formula	space group	system	measured	method	remark	result
L12 AlCu3	-	-	AlCu3 (bcc, Im-3m): Young's modulus 81.4 GPa (polycrystal, 873 K)	PET-OMAD-S (machine-learned potential)	-	shear modulus (VRH average) 51.27 GPa; Young's modulus E in the Hill approximation 136.7 GPa; structural energy difference relative to the Fm-3m form -11.95 meV per atom; ν_H 0.333
tetragonal FeCrV4	P4/mmm	-	-	RPA@r2SCAN	-	ΔH_f -0.12 eV per atom
orthorhombic AuZnSrBa3	Pmm2	-	-	PBEsol	-	computed electronic band gap 0.00 eV
cubic Ga2Sc6N	Fm-3m	-	-	PET-OMat-S (machine-learned potential)	-	atomic volume 19.1 Å^3/atom
hexagonal SnInSb	P63mc	uniaxial [0001] strain of +1.2%	-	r2SCAN+D3(BJ)	-	density of states within about 0.2 eV of the Fermi energy 0.394 states/eV per atom; total energy per atom referenced to zero strain 0.570 meV per atom; stress along the uniaxial loading direction (positive for tension) 0.507 GPa
Ba2PbSnSe3S	Pm	+2% uniaxial strain along [001], other dimensions held	-	PBEsol	-	computed electronic band gap 1.21 eV
In4PAs3	Pm	-	-	PET-OMAD-S (machine-learned potential)	-	elastic Debye temperature θ_D 239.9 K
Li2CaMgBr4Cl2	P1	-	-	r²SCAN	-	mean electronic dielectric constant ε_∞ 3.040; directionally averaged long-wavelength refractive index 1.744
rhombohedral PdAg5	R32	-	-	r²SCAN	-	ΔH_f -0.05 eV per atom
orthorhombic TaTlKCsSe4	I222	-	-	r²SCAN	-	ΔH_f -1.14 eV per atom
CaZn2P2	P-3m1	+4.5% uniaxial strain along [11-20]	-	r²SCAN	-	total energy per atom referenced to zero strain 15.91 meV per atom; stress along the uniaxial loading direction (positive for tension) 5.766 GPa
rhombohedral GaZn3ScSe6	R3m	-	-	PBE0	-	computed electronic band gap 0.89 eV
NbWSiC3	P3m1	+1.6% biaxial strain in the (10-10) plane	-	r²SCAN	-	atomic volume 12.7 Å^3/atom
monoclinic BiPTe2I2	Pm	-	-	rVV10	-	atomic volume 35.8 Å^3/atom
Zr3Zn	Pmmm	-	-	PBEsol	-	lattice parameter a 3.122 Å; length of lattice vector b 3.838 Å; unit-cell parameter c 6.614 Å; ρ 7.103 g/cm³; mean nearest-neighbour distance 2.946 Å
cubic ZrLa3O	Pm-3m	-	-	PBEsol	-	resistivity ρ at 300 K 42.1 micro-ohm cm
tetragonal PtMg2	I4/mcm	at the lattice parameters of Mg2Ni	-	PBEsol	-	density of states within about 0.2 eV of the Fermi energy 0.246 states/eV per atom; unscreened plasma energy averaged over polarisation directions 4.618 eV; in-plane Drude plasma frequency 4.909 eV; intraband plasma frequency ω_p (E ∥ c) 3.971 eV; directionally averaged resistivity–mean free path product 17.44 10⁻¹⁶ Ω m²; basal-plane ρλ 15.69 10⁻¹⁶ Ω m²
monoclinic GaBP2	Cm	-	-	r2SCAN+D3(BJ)	-	electron band mass 0.37 mₑ
Zr2CdZn6	P6/mmm	-	-	rev-vdW-DF2	doubtful: it includes the strain energy of another functional's geometry	ΔH_f -0.20 eV per atom
trigonal nickel perrhenate	P-3m1	+1% isotropic strain within the (0001) plane	-	GW (G0W0 from r2SCAN)	-	computed electronic band gap 4.91 eV
rhombohedral HgMgS2	R3m	-	-	PBEsol	without LO-TO splitting	ω_max(Γ) 329 cm⁻¹
trigonal sodium indium tungstate	P-3m1	-	NaInW2O8 (P2/c): density 7.01 g/cm³ (single crystal)	r²SCAN	-	ρ 5.515 g/cm³; mean nearest-neighbour distance 1.861 Å; lattice parameter a 5.830 Å; unit-cell parameter c 6.479 Å; average nearest-neighbor distance at the 20-coordinate Na site 3.187 Å
tetragonal ScYSi	P4/nmm	-	-	MACE-MPA-0 (machine-learned potential)	-	shear modulus (VRH average) 46.31 GPa; Young's modulus E in the Hill approximation 113.4 GPa; c11 116.7 GPa; c12 50.40 GPa; c13 36.35 GPa; c33 136.7 GPa
orthorhombic B3P2Sb	Imm2	-	-	PBEsol	-	aggregate shear-wave velocity V_S 5.366 km/s; elastic Debye temperature θ_D 739.5 K
hexagonal ZnPbSe2	P63mc	-	-	WC	-	computed smallest valence-to-conduction band gap at the same k-point 1.243 eV
Nb2TiC3	Immm	-	-	r²SCAN	-	computed electronic band gap 0.00 eV
monoclinic Al2InP2As	Cm	-	-	PBEsol	-	ΔH_f -0.41 eV per atom
tetragonal Pd4Zr3As4	I-42m	-	-	SCAN	doubtful: it includes the strain energy of another functional's geometry	ΔH_f -0.86 eV per atom
montroydite (HgO)	Pnma	-2% biaxial strain in the (001) plane	-	HSE06+D3	-	wavenumber of the lowest-lying optical phonon at the Brillouin zone centre (negative if imaginary) 35.89 cm⁻¹
orthorhombic GaAl2Zn3Ir6	Immm	under +1.2% shear between [001] and [010]	-	SevenNet-l3i5 (machine-learned potential)	without LO-TO splitting	ω_max(Γ) 314 cm⁻¹
orthorhombic GaInS2	Pmn21	-	-	PBEsol	-	low-frequency dielectric constant 16.6
tetragonal zinc sulfide	P42/mnm	-	ZnS (sphalerite, F-43m): formation enthalpy -205.98 kJ/mol (298.15 K)	PBEsol+D3(BJ)	-	ΔH_f -0.80 eV per atom